Calculated properties

- YScS2 (#166): r²SCAN+rVV10 formation energy -2.22 eV/atom
- Bi5O4F7 (#41): DFT-r2SCAN formation energy -2.09 eV/atom
- NaAg8Al4 (#139): r²SCAN+rVV10 formation energy -0.07 eV/atom
- Y4Ir2Pb5 (P2/m): DFT-r2SCAN formation energy -0.64 eV/atom
- Hf2TiN (#71): DFT-r2SCAN formation energy -1.04 eV/atom
- HfPt4 (#87): DFT-r2SCAN formation energy -0.80 eV/atom
- TaVW (P4/nmm): DFT-r2SCAN formation energy -0.03 eV/atom
- CaLa2PtO6 (#14): r²SCAN+rVV10 formation energy -2.83 eV/atom